Calculated properties

[r²SCAN+rVV10] Pr2Pt8B in Amm2: current spin polarization P (majority minus minority) = 0.0 %, √⟨v_F²⟩ = 4.66 10⁵ m/s, smallest principal value of the plasma frequency tensor = 2.59 eV, ρ × λ = 20.2 10⁻¹⁶ Ω m², ρλ along the best axis = 12.6 10⁻¹⁶ Ω m², ρ × λ (worst-case axis) = 35.3 10⁻¹⁶ Ω m²
[r²SCAN+U] Fe3O4 in P41: maximum on-site magnetic moment = 3.92 μB, saturation magnetisation μ_0M_s = 0.62 T, E(lowest non-FM order) − E(FM) = -201 meV per magnetic atom [lab value: Fe3O4 (Fd-3m): ordered moment = 3.82 μB (for Fe, A site, polarized neutron diffraction), saturation magnetisation = 0.603 T (bulk value)]
[vdW-DF-cx] AgAuBr2 in Ibam: total magnetic moment per atom = 0.0 μB/atom
[HSE] ordered K0.5Na0.5VO3 in R-3: calculated direct gap Eg^dir = 4.09 eV
[r²SCAN+rVV10] RbCuSe in P63/mmc: mass per unit volume = 4.95 g/cm3, energy above the lowest-energy combination of other phases = 14 meV per atom, cohesive energy of the solid = 3.33 eV atom⁻¹
[r²SCAN] SrAlSi3 in I4mm: volume = 20 Å³/atom
[r²SCAN+rVV10] PdSnS in Pca21: formation energy = -0.6 eV atom⁻¹
[r²SCAN+rVV10, from the optical spectrum] ThCo2Si2 in I4/mmm: free-carrier plasma energy = 4.32 eV
[r²SCAN] AlAsO4 in P3121: high-frequency dielectric constant ε∞ (r2SCAN) = 2.56
[r²SCAN+rVV10] Rb4P21I in Cmcm: total magnetic moment per atom = 0.0 μB/atom
[r²SCAN] Y2CdZn2Si in P3m1: formation energy = -0.5 eV atom⁻¹
[HSE] KNbSiO5 in P41: calculated direct gap Eg^dir = 4.88 eV
[r²SCAN] Ca2RhH7 in R-3m: Raman efficiency of the most intense line between 1800 and 2800 cm⁻¹ = 640.7 10⁻⁹ per cm and steradian
[r²SCAN] wakefieldite (YVO4): me* = 1.24 m_0
[r²SCAN] ZnIn3 in R-3m: formation energy = 0.1 eV atom⁻¹
[r²SCAN] ThOs2Ge2 in P4/nmm: formation energy = -0.4 eV atom⁻¹
[r²SCAN] Ir2FeAl in Fm-3m: current spin polarization P (majority minus minority) = 73 %, smallest principal value of the plasma frequency tensor = 4.46 eV, maximum directional plasma frequency ωp,max = 4.46 eV, ρ × λ = 17.3 10⁻¹⁶ Ω m², ρλ along the best axis = 17.3 10⁻¹⁶ Ω m², ρ × λ (worst-case axis) = 17.3 10⁻¹⁶ Ω m²
[derived from r²SCAN+U and from harmonic phonons (PBEsol)] Li3UO4 in I4/mmm: volumetric heat capacity at 298 K (PBEsol, harmonic approximation) = 3.22 MJ/(m³·K)
[r²SCAN+rVV10, averaged at 300 K] In3AsSe3 in Cmc21: mean hole effective mass mh* = 0.49 m_0
[PBEsol, quasi-harmonic to first order] Lu3Pd3Bi2As in P-62m: αL (directional mean, 300 K, PBEsol) = 18.1 10⁻⁶/K, PBEsol Grüneisen parameter γ at 300 K = 2.70, isochoric thermal pressure coefficient at 300 K calculated with the PBEsol functional = 5.32 MPa/K
[r²SCAN] LuCuS2 in Pnma: total magnetic moment per atom = 0.0 μB/atom
[r²SCAN+D4] Pt2TeIBr in Imm2: formation energy = -0.3 eV atom⁻¹
[r²SCAN+rVV10] ordered Ge0.5Si0.5As in P63/mmc: energy above the lowest-energy combination of other phases = 29 meV per atom, cohesive energy of the solid = 3.80 eV atom⁻¹
[r²SCAN] YInTeO6 in P321: hole effective mass in the lightest direction = 8.46 m_0, effective hole mass mh* along the direction of largest mass = 18.92 m_0, DOS effective mass md* for holes = 18.93 m_0, separation ΔE between the top valence band and the next lower band at the hole band edge = 0.08 eV, minimum splitting between the top two valence bands near the VBM = 0.00 eV, splitting between the spin-up and spin-down valence band maxima = 0.00 eV
[r²SCAN] BaPbBiTaO6 in R3: mass per unit volume = 8.78 g/cm3, energy above the lowest-energy combination of other phases = 52 meV per atom, cohesive energy of the solid = 5.53 eV atom⁻¹
[r²SCAN+rVV10] BaCN2 in R-3m: mass per unit volume = 3.65 g/cm3, cohesive energy of the solid = 5.83 eV atom⁻¹ [lab value: BaCN2 (orthorhombic, Pn21a or Pnma): density = 3.11 g/cm³ (single crystal, X-ray density, X-ray diffraction)]
[r²SCAN] MgRuB2 in Pnma: volume = 11 Å³/atom
[r²SCAN+rVV10] KSiPTe in Cc: total magnetic moment per atom = 0.0 μB/atom
[LDA] KCaRhH6 in F-43m: volume = 11 Å³/atom
[r²SCAN+rVV10] LiSrBi2I in P4/nmm: hyperbolic bandwidth = 1.37 eV, CIELAB chroma = 14, perceptual lightness L* = 83, CIELAB red–green component = -1, yellowness (b*) = 14, minimum plasma energy over polarizations = 0.35 eV
[G0W0 with spin-orbit coupling] cubic Li3Bi in Fm-3m: calculated bandgap energy = 0.7 eV [lab value: band gap = 0.7 eV (thermal gap)]
[HSE] LiNbO3-type MgSnO3: calculated direct gap Eg^dir = 4.32 eV